Computed values

CsK5H4F2 in C2/m by HSE06 → mean bond length at the K site for 6-fold coordination 2.814 Å, mean bond length at the Cs site for 6-fold coordination 2.984 Å